DFT results

## wurtzite GaN (P63mc, No. 186), interstitial gold, charge +2, spin 1/2, about Cs symmetry, nucleus: Ga with 4 N at 1.95 to 1.98 Å, 2.75 Å from the atom with the most spin
HSE06 results
Voronoi spin population of the atom: 0.000 electrons
Ns↑ − Ns↓ in the atom's PAW sphere: -0.001 electrons
net p-electron spin within the atom's projector augmented-wave sphere: -0.003 electrons
d-orbital spin population in the atom's PAW sphere: 0.002 electrons

## amorphous Ga2O3, reaction Ga-O + HF → Ga-F + H-O of one molecule with one Ga-O bond, at one 1.79 Å bond picked for a low transition state, with the attacked Ga bonded to 4 O, and the leaving O to 2 Ga at an angle of 103° to the bond, with the molecule beside it, before it reacts
r2SCAN+rVV10 results
remark: a learned potential made the glass
QTAIM charge of the attacked Ga center: 1.92 e
Bader effective charge of the departing O atom: -1.25 e
Bader effective charge of the F atom originating from the molecule: -0.80 e
Bader charge on the transferred H atom: 0.71 e

## amorphous 1:1:2 indium-gallium-zinc oxide, Ga atom (bonded to 4 O; 2.67 Å from the defect) at an O vacancy holding one H (charge +1; as H on metal; the missing O was bonded to 1 Ga and 3 Zn; nearest metals Zn at 1.8 Å, Zn at 1.8 Å, Zn at 2.2 Å, Ga at 2.7 Å and Zn at 3.3 Å)
LAK on r2SCAN geometries results
remark: such values missed their lab check; a learned potential made the glass
⁷¹Ga quadrupolar coupling constant C_Q: -24.3 MHz

## a-In-Zn-O (cation ratio In:Zn = 5:1), In atom (bonded to 6 O at 2.04 to 2.27 Å), defect-free, melt-quenched sample 4
HSE06 on r2SCAN geometries results
remark: such values missed their lab check, which had only other elements; a learned potential made the glass; the sign means little, as η is near 1
¹¹⁵In NQCC (C_Q): -203 MHz

## a-InGaZnO4 model prepared by cooling at 3 K/ps, Zn atom (bonded to 4 O at 1.91 to 2.00 Å), defect-free, melt-quenched sample 6
HSE06 on r2SCAN geometries results
remark: such values missed their lab check; a learned potential made the glass
⁶⁷Zn quadrupole coupling constant (C_Q): -17.4 MHz

## amorphous 1:3:2 indium-gallium-zinc oxide, O atom (bonded to 2 Ga and 1 Zn; 3.69 Å from the defect) at interstitial H (charge -1; as a hydroxyl; nearest metals Ga at 2.4 Å, Zn at 2.4 Å, In at 2.7 Å, Ga at 3.0 Å and Ga at 3.0 Å)
HSE06 on r2SCAN geometries results
remark: such values missed their lab check; a learned potential made the glass; metals trap two of the electrons, and in HSE06 such forms are almost never as stable as charge +1
NQCC C_Q for ¹⁷O: 5.02 MHz

## reaction Cu(hfac)2* → Cu(hfac)* + hfac* on Al-terminated θ-CuAl2(001) precovered with 10.9 H per nm², 1.83 nm² cell, hfac: hexafluoroacetylacetonate
rev-vdW-DF2 results
remark: this method missed its lab check on clean surfaces' barriers; the saddle has no imaginary mode on a rigid slab; the surface itself rearranges; the layer rearranges into a higher form than its reference, and a lower one may exist
ETS relative to the gas-phase reactant: -4.73 eV
change in transition-state energy from the clean surface, with both energies relative to the gas: 1.08 eV

## c-BAs, interstitial hydrogen next to substitutional silicon on the boron site, charge 0, atom: As with 3 B at 2.07 Å and 1 Si at 2.43 Å, 2.4 Å from the defect
r2SCAN ΔSCF results
remark: such values missed their lab check; one k-point can split like atoms by about 0.3 eV
ΔEB(As 3d) relative to the perfect crystal: -0.36 eV
initial-state contribution to the As 3d core-level shift relative to the perfect crystal: -0.26 eV
final-state contribution to the As 3d core-level shift relative to the perfect crystal: -0.10 eV

## HfC (Fm-3m, No. 225), under uniaxial tension along [111], all other stress components relaxed
RPBE results
remark: past the first instability in r2SCAN
true stress σ at a tensile strain of 17.5%: 58.8 GPa
true stress σ at a tensile strain of 20%: 63.7 GPa
true stress σ at a tensile strain of 22.5%: 67.7 GPa
true stress σ at a tensile strain of 25%: 71.0 GPa
true stress σ at a tensile strain of 27.5%: 73.5 GPa
true stress σ at a tensile strain of 30%: 75.3 GPa

## amorphous 2:3:1 indium-gallium-zinc oxide, In atom (bonded to 4 O; to 5 O without the defect; 2.80 Å from the defect) at an O vacancy (charge 0; the missing O was bonded to 3 In and 1 Ga; nearest metals In at 1.7 Å, In at 2.3 Å, Ga at 2.5 Å, Ga at 2.8 Å and In at 2.8 Å)
HSE06 on r2SCAN geometries results
remark: such values missed their lab check, which had only other elements; a learned potential made the glass
¹¹⁵In NQCC (C_Q): -192 MHz

## the gas-phase protolysis Mo((CH3)3CN)2(N(CH3)2)2 + N2H4 → Mo((CH3)3CN)2(N(CH3)2)(NH2NH) + HN(CH3)2
ωB97X-D3(BJ) results
298 K reaction entropy at 1 bar: 3.5 J/(mol K)
ΔZPVE from reactants to products: 1.6 kJ mol⁻¹

## Cu2O (Pn-3m), Cl on O's site next to Cl on O's site, in its lowest form at each charge
r2SCAN results
remark: not checked against measurements
relaxation volume in charge state +1 with the Fermi level at the valence band maximum: 7.8 Å^3
relaxation volume ΔV_rel of the +1 charge state, Fermi energy at the conduction band edge: 10.7 Å^3